First-principles data

Calculations on tetragonal Mg1 Pt7 Sb2 (I4/mmm) with r2SCAN yield a ⟨q<sub>Bader</sub>⟩(Mg) of 1.67 e, a ⟨q<sub>Bader</sub>⟩(Pt) of -0.52 e and a ⟨q<sub>Bader</sub>⟩(Sb) of 0.97 e.
With r2SCAN, we obtain for EuNbF6 (R-3m) a ⟨q<sub>Bader</sub>⟩(Eu) of 1.88 e, a ⟨q<sub>Bader</sub>⟩(Nb) of 2.66 e and a ⟨q<sub>Bader</sub>⟩(F) of -0.76 e.
With r2SCAN, we obtain for trigonal Ba2 In1 Zn6 (P-3m1) a ⟨q<sub>Bader</sub>⟩(Ba) of 1.13 e, a ⟨q<sub>Bader</sub>⟩(Zn) of -0.28 e and a ⟨q<sub>Bader</sub>⟩(In) of -0.57 e.
With r2SCAN+rVV10, we obtain for triclinic C<sub>10</sub>H<sub>14</sub>Cl<sub>2</sub>N<sub>8</sub>O<sub>3</sub> (P-1) a ⟨q<sub>Bader</sub>⟩(C) of 1.10 e, a ⟨q<sub>Bader</sub>⟩(H) of 0.26 e, a ⟨q<sub>Bader</sub>⟩(O) of -1.24 e, a ⟨q<sub>Bader</sub>⟩(N) of -1.33 e and a ⟨q<sub>Bader</sub>⟩(Cl) of -0.18 e.